Within vdW-DF3-opt1, TiP₄ (No. 12) (with the lattice vectors of VP₄) is found to have a DOS within ~0.2 eV of EF of 0.406 states/eV per atom.